Calculated properties

Within LDA, CsNiH in Cmcm is found to have a density of states within about 0.2 eV of the Fermi energy of 0.460 states/eV per atom.